compound; symmetry; method; result
Ba3Ta2O7; I4/mmm; DFT-PBEsol; bulk modulus 152 GPa
Be2Se5Zn3; #160; DFT-r2SCAN; calculated band gap 2.5 eV